Crystal; Symmetry; Case; Method; Remark; Result
TlAlMo2O8; P-3m1; holes; r²SCAN + spin-orbit coupling; -; "Seebeck coefficient at 300 K (doping 1e+18 per cm³) 710 μV/K; Seebeck coefficient at 300 K (doping 1e+19 per cm³) 512 μV/K; Seebeck coefficient at 300 K (doping 1e+20 per cm³) 316 μV/K; Seebeck coefficient at 300 K (doping 1e+21 per cm³) 145 μV/K"
K2BaMo2O8; R-3m, no. 166; hole transport; HSE06 + spin-orbit coupling; The holes are so heavy that they may hop rather than move in bands, which the calculation assumes; "Seebeck coefficient at 900 K (doping 1e+18 per cm³) 864 μV/K; Seebeck coefficient at 900 K (doping 1e+19 per cm³) 665 μV/K; Seebeck coefficient at 900 K (doping 1e+20 per cm³) 467 μV/K; Seebeck coefficient at 900 K (doping 1e+21 per cm³) 272 μV/K"
CaGeSiO5; C2/c, no. 15; -; DFT (r2SCAN); -; "electron Frohlich coupling 2.06; electron polaron binding 156 meV; electron polaron mass 0.71 m_e; hole Frohlich coupling 5.58; mean longitudinal polar phonon 74 meV"
Hf3ZrO8; P1, no. 1; 600 K; DFT (r2SCAN); -; "cubic forces at classical thermal displacements percent of harmonic 17; four phonon percent of heat carrying phonons scattering 5; tunnelling percent of conductivity 14"
Ca3Ga2O6; I4/mmm; electrons; HSE06 + spin-orbit coupling; -; "highest power factor over relaxation time (300 K) 3.1 ×10¹⁰ W/(m K² s); highest power factor over relaxation time (600 K) 9.0 ×10¹⁰ W/(m K² s); highest power factor over relaxation time (900 K) 15 ×10¹⁰ W/(m K² s)"
Li2SeO4·H2O; P21, no. 4; -; DFT (r2SCAN); -; static dielectric constant 5
Sr4MnF10; I4/m, no. 87; -; r²SCAN+U and HSE06; -; static dielectric constant 9
sulvanite-type copper tantalum selenide; P-43m, no. 215; hole transport; HSE06 + spin-orbit coupling; -; "Seebeck coefficient at 600 K (doping 1e+18 per cm³) 646 μV/K; Seebeck coefficient at 600 K (doping 1e+19 per cm³) 449 μV/K; Seebeck coefficient at 600 K (doping 1e+20 per cm³) 260 μV/K; Seebeck coefficient at 600 K (doping 1e+21 per cm³) 107 μV/K"